formula & symmetry & case & method & remark & result \\
\hline
amorphous InGaZnO_x (In/Ga/Zn molar ratio 2/1/1) & - & In atom (neighbours O at 2.06, 2.15, 2.20, 2.22 and 2.52 Å; nearest metal Ga at 3.04 Å; 1.91 Å from the defect) with the most spin in its sphere at an O vacancy (charge +1; the missing O was bonded to 3 In and 1 Ga; nearest metals In at 1.9 Å, Ga at 2.2 Å, In at 2.7 Å, In at 3.4 Å and In at 3.6 Å) & r²SCAN & not checked against measurements; a learned potential made the glass; this method's Ga and In couplings were 30 to 70% too small in two measured radicals; the isotropic part lacks core polarization; this form is never the stable one in HSE06 & isotropic hyperfine parameter a for In-115 1977 MHz; principal hyperfine parameter A$_{ii}$ of ¹¹⁵In (smallest in magnitude) 1911 MHz; A$_{mid}$(¹¹⁵In) (hyperfine principal value of intermediate magnitude) 1918 MHz; ¹¹⁵In A-tensor principal value (largest by absolute value) 2103 MHz \\
splitting of the Si–Si linkage in Si(SiH$_3$)F$_2$-SiH$_3$ (a molecular model of silicon) by the combined action of HF and ethanoic acid in water & - & explicit solvation by 3 extra waters, 1 molar etchant in preassociated form, associative channel & LC-ωPBE-D3(BJ)/SMD//B3LYP-D4 & this method missed its lab check; no saddle was found, so a constrained structure stands in for it & G$_{rel}$ of the second TS (Si–Si bond rupture, 25 °C, zero at the isolated reactants) 90.2 kJ/mol \\
the reaction CCHC(C)CHCCHC* → CCHC(C)CHC* + CHC* on Ru(10-11) & - & - & RPBE//rev-vdW-DF2 & - & transition-state energy relative to the adsorbed reactant 1.03 eV \\
InGaZnO$_4$ in the amorphous state & - & O atom (neighbours Ga at 1.84 Å (which has 5 O), Ga at 1.85 Å (4 O), Zn at 1.91 Å (4 O)), pristine, quenched model 7 & HSE06 ΔSCF on r²SCAN geometries & not checked against measurements; a learned potential made the glass & O 1s binding energy relative to the average for oxygen in the defect-free film 0.67 eV \\
S–Sr pair (neutral atoms, isolated) & - & for the lowest-energy unrestricted determinant found & scalar-relativistic r²SCAN & - & ⟨S^2⟩ at 0.2 Å separation 0.00; ⟨S^2⟩ at 0.25 Å separation 0.00; ⟨S^2⟩ at 0.3 Å separation 0.00; ⟨S^2⟩ at 0.35 Å separation 0.00; ⟨S^2⟩ at 0.4 Å separation 0.00; ⟨S^2⟩ at 0.45 Å separation 0.00 \\
Pt5Al3 & Pbam & r2SCAN structure, axes c < a < b & r²SCAN + Boltzmann transport with a constant relaxation time & this method missed its lab check on Hall coefficients for a constant mean free path & low-field Hall coefficient R$_0$ for H ∥ a at T = 295 K -7.22 ×10⁻¹⁰ m³/C; ordinary low-field Hall coefficient R$_H$ for B ∥ b at 295 K (negative for electrons) -2.15 ×10⁻¹⁰ m³/C; 295 K low-field ordinary Hall coefficient (B along c, electrons negative, holes positive) -2.18 ×10⁻¹⁰ m³/C; ordinary Hall effect (OHE) coefficient averaged over orientations at 295 K (weak field, negative for electrons) -3.85 ×10⁻¹⁰ m³/C \\
MoOCl$_4$ + SiH$_3$ → MoOCl$_3$ + SiH$_3$Cl reaction with all species adsorbed on the Si-terminated (112) surface of the tetragonal phase of MoSi$_2$ & - & - & optB88-vdW//rev-vdW-DF2 & this method puts whole depositions too far uphill; the surface itself rearranges & ΔE$_{rxn}$ (species adsorbed separately) -0.09 eV \\
alpha-quartz silica & - & K$_\text{i}$, ground-state configuration in each charge state & HSE & a doubtful state; depends on the cell's size; not checked against measurements & formation energy relative to the unstrained crystal at -1.5% hydrostatic volume strain, charge -1, Fermi energy at the valence band edge 179 meV; formation energy relative to the unstrained crystal at +1.5% hydrostatic volume strain, charge -1, Fermi energy at the valence band edge -171 meV; formation enthalpy change of the defect in charge state -1 with -2% equibiaxial strain in the (001) plane, Fermi energy at the valence-band edge 525 meV; formation energy at -1% strain under [100] uniaxial stress relative to the unstrained crystal, charge state -1, energetically most favourable orientation, Fermi level at the valence band maximum 68 meV; formation energy at +1% strain under [100] uniaxial stress relative to the unstrained crystal, charge state -1, energetically most favourable orientation, Fermi level at the valence band maximum -184 meV \\
freestanding Hf$_{0.5}$Zr$_{0.5}$O$_2$ membrane with (010) faces and 5 cation layers, derived from the monoclinic P21/c polymorph & - & alternating Hf and Zr planes, bare surfaces & PBEsol on r²SCAN+rVV10 geometries & not checked against measurements; it may have no barrier to the lower form; only metastable & γ$_{surf}$ (mean of both faces) 1.72 J m⁻²; E − E(bulk monoclinic P21/c) 571.3 meV per cation; magnitude of the vacuum potential step across the slab 0.19 eV \\
a-Si$_3$N$_4$ with 4.3 NH$_2$/nm² and 4.3 NH/nm² & - & reaction [C4H11N]* + MoO2Cl2 → [C4H11N]·MoO2Cl2 at a full inhibitor layer of butylamine (bound by BuNH2 → C4H11N*; 1.7 per nm²), lateral cell area 1.16 nm², under 10 Pa of gas & transition-state theory on rev-vdW-DF2//r²SCAN+rVV10 & not checked against measurements; an unconfirmed saddle; its edge-sharing tetrahedra may be unusually reactive; one patch of a glass that a learned potential made; the slab has a lower form; with estimated vibrations & base-10 logarithm of the per-site net rate in s⁻¹ at 250 °C, assuming no competing reactions 4.2; base-10 logarithm of the per-site net rate in s⁻¹ at 400 °C, assuming no competing reactions 4.2; base-10 logarithm of the per-site net rate in s⁻¹ at 550 °C, assuming no competing reactions 4.1 \\
gaseous InBr2 & - & - & ωB97M-V//PBE0-D3(BJ) & - & electronic ground-state spin multiplicity 2 \\
dissociation of adsorbed cyclo[CH$_2$CH$_2$CH$_2$CH$_2$CH$_2$] into cyclo[CH$_2$CH$_2$CH$_2$CH$_2$CH]* and H* on Mo(321) & - & - & optB88-vdW//rev-vdW-DF2 & not checked against measurements & ΔE$_{rxn}$ (species adsorbed separately) -0.97 eV \\
(Y, Ta) co-doped monoclinic ZrO$_2$ (P21/c) with 6.25% Y and 6.25% Ta on the cation sites & - & polar-phase (001) in-plane lattice, ε$_∥$ = 0%, this phase in its lowest-energy epitaxial orientation, single quasirandom Zr$_{28}$Y$_2$Ta$_2$O$_{64}$ supercell & r²SCAN+rVV10 & - & density ρ 6.128 g/cm3; ω$_{eff}$ of the polar phonons 344 1/cm \\
H_O (one H on an O site) in amorphous In-Ga-Zn oxide with In:Ga:Zn = 3:2:1 & - & mean over sites, Fermi level at the conduction band minimum, against ½O$_2$ and ½H$_2$ & r²SCAN & a learned potential made the glass; not checked against measurements; some of its traps are shallow in r2SCAN, and may ionise in a larger cell & charged-state formation energy (q = -1) 4.91 eV \\
clean NiAl(110) slab & - & C atom (bonded to 2 H, C and S) of intact adsorbed EtSH, surface coverage 1.08 nm⁻² & r²SCAN+rVV10 & - & length of the C–H bond 1.09 Å; C–C bond length 1.51 Å; length of the C–S bond 1.83 Å; height h above the top non-H atom of the adsorbate-free slab 3.2 Å \\
clean W(110) & - & reaction C7H5O* + H2O → benzaldehyde + OH* at a full inhibitor layer of benzaldehyde (bound by benzaldehyde → C7H5O* + ½ H2; 2.0 per nm²), 1.48 nm² supercell & r²SCAN+rVV10 & - & H–C separation at the saddle point for the bond that forms 1.56 Å; O–H separation at the saddle point for the bond that breaks 1.26 Å; O–W separation at the saddle point for the bond that breaks 2.01 Å; smallest of the 13 scissile carbon–tungsten bond distances at the transition state 2.15 Å; longest of the 13 scissile C–W bond lengths in the TS geometry 2.79 Å; lower bound on the imaginary frequency along the reaction coordinate at the transition state 1470 1/cm \\
gas-phase reaction [RuCp(CO)2]2 → 2 RuCp(CO)2 & - & - & r²SCAN-D4//PBE0-D3(BJ) & not checked against measurements & enthalpy change of dissociation at 298 K 224.5 kJ/mol \\
aqueous half-reaction [VO2Cl(H2O)3] + e⁻ ⇌ [VOCl(OH)2(H2O)]⁻ + H2O & - & - & LC-ωPBE-D3(BJ)/SMD//B3LYP-D4 with no outer waters and a literature proton hydration energy & the same calculation in ωB97M-V/SMD missed its lab check; the method's mean absolute error on like measurements is 0.44 V & standard reduction potential vs. SHE 0.87 V \\
Cu & Fm-3m & in hydrostatic tension & r²SCAN & - & three times the bulk modulus (3B) 489 GPa \\
aqueous cleavage of the Si-O bond of SiF3-OSi(CH3)3 (a cluster model of a silylated oxide or low-k film) by acid hydrolysis with H3O⁺ & - & explicit solvation by 3 further H2O, 1 mol dm⁻³ etchant, by an associative mechanism & r²SCAN-D4/SMD//B3LYP-D4 & this method missed its lab check; no saddle was found, so a constrained structure stands in for it & Gibbs free energy of the first transition state (Si-O bond formation) relative to the separated reactants at 25 °C 53.7 kJ/mol \\
amorphous InGaZnO_x (In/Ga/Zn molar ratio 3/1/1) & - & O atom (bonded to 1 Ga and 2 Zn; 2.73 Å from the defect) at an O vacancy holding one H (charge +1; as H on metal; the missing O was bonded to 1 In and 3 Zn; nearest metals In at 2.0 Å, Zn at 2.1 Å, Zn at 2.2 Å, Zn at 2.7 Å and Zn at 3.2 Å) & r²SCAN & such values missed their lab check; a learned potential made the glass; the sign means little, as η is near 1 & ¹⁷O QCC (C_Q) 4.25 MHz; quadrupolar asymmetry 0.97 \\
Ge-Ge bond-breaking step in germanium etching by aqueous F⁻ (cluster model GeH(GeH$_3$)F-GeH$_3$) & - & explicit solvation by 3 further H2O, 1 mol dm⁻³ etchant, by an associative mechanism & ωB97M-V/SMD//B3LYP-D4 & this method missed its lab check; ωB97M-V's barriers for Ge and SiGe are far above those from measured etch rates & ΔG‡ at 25 °C (maximum rise in G from the reactants or any prior minimum) 125.7 kJ/mol; log10 of the Eyring rate constant per bond (s⁻¹) at 25 °C and 1 M etchant -9.2; per-bond log_10(k$_{TST}$/L mol⁻¹ s⁻¹) at 25 °C in the dilute limit -9.2 \\
amorphous In-Ga-Zn oxide (In:Ga:Zn = 1:1:2) & - & O atom (bonded to 2 Ga and 1 Zn; 3.23 Å from the defect) at an O vacancy (charge +2; the missing O was bonded to 2 Ga and 1 Zn; nearest metals Ga at 2.1 Å, Zn at 2.4 Å, Zn at 3.1 Å, Ga at 3.2 Å and Zn at 3.5 Å) & HSE06 on r²SCAN geometries & such values missed their lab check; a learned potential made the glass & ¹⁷O QCC (C_Q) 5.66 MHz \\
gas-phase reaction Mo(OtBu)6 → Mo(OH)(OtBu)5 + Me2C=CH2 & - & - & transition-state theory on ωB97M(2)//PBE0-D3(BJ) & not checked against measurements & log10 k$_{uni}$ (s⁻¹) in the high-pressure limit at 200 °C -6.8; log10 k$_{uni}$ (s⁻¹) in the high-pressure limit at 300 °C -3.2; log10 k$_{uni}$ (s⁻¹) in the high-pressure limit at 400 °C -0.8 \\
aqueous [RuF(OH)4(H2O)]⁻ & - & octahedral, triplet & B3LYP-D4/C-PCM with no outer waters & - & length of the O–H bond to the most positive H atom 0.973 Å; zero-point vibrational energy (ZPVE) 211.3 kJ/mol; coordination number of Ru 6 \\
gaseous SiMe(vinyl) & - & name: methyl(vinyl)silicon & ωB97M-V//ωB97X-D3(BJ) & - & E(cation//cation) − E(cation//neutral) -0.46 eV; energy of the optimised anion relative to the vertically formed anion -0.16 eV \\
freestanding HfO$_2$ membrane with (100) faces and 6 cation layers, derived from the monoclinic P21/c polymorph & - & biaxially strained by +1.5%, no adsorbates & HSE06 on r²SCAN+rVV10 geometries & not checked against measurements; the k-mesh can miss a band edge & mean ionization potential (IP) of the top and bottom surfaces 8.27 eV; electron affinity referenced to the mean vacuum level of the two surfaces 3.11 eV; theoretical E$_{gap}$ (counting any surface states) 5.16 eV \\
gaseous AsCl2(NCO) & - & name: dichloro(isocyanato)arsine & ωB97M-V//ωB97X-D3(BJ) & - & weight of Cl-centered 3p orbitals in the vertical-ionization hole orbital 55 %; weight of As-centered 4p orbitals in the vertical-ionization hole orbital 23 %; weight of As-centered 4s orbitals in the vertical-ionization hole orbital 16 %; r.m.s. radius of the orbital that loses an electron on vertical ionisation 2.0 Å \\
TiN (100), bare & - & reaction Mo(PhEt)2 → C16H19Mo* + H* (by C-H scission, on the surface's metal atoms; Mo(PhEt)2 = bis(ethylbenzene)molybdenum), 1.16 nm² supercell & RPBE//r²SCAN+rVV10 & r2SCAN+rVV10 missed its lab check on barriers; a structure isn't fully relaxed; crowded by its periodic images & E$_{TS}$ relative to the separated reactants 2.39 eV \\
gas-phase dissociative electron attachment e⁻ + Ta(NtBu)(NMe2) → Ta(NtBu) + NMe2⁻ & - & - & ωB97M-V//ωB97X-D3(BJ) & not checked against measurements & minimum energy thermochemically required for the reaction at 0 K 3.20 eV \\
the gas-phase dissociative ionization e⁻ + MnI(CO) → Mn(CO)⁺ + I + 2 e⁻ & - & - & CCSD(T)//ωB97X-D3(BJ) & not checked against measurements; spin-contaminated & minimum energy thermochemically required for the reaction at 0 K 9.48 eV \\
Pca2₁ ZrO$_2$ with Lu on 12.5% and Nb on 12.5% of the cation sites & - & 0 GPa, Zr$_{24}$Lu$_4$Nb$_4$O$_{64}$ quasirandom supercell, single configuration & r²SCAN+rVV10 & - & density ρ 6.559 g/cm3; ω$_{eff}$ of the polar phonons 296 1/cm \\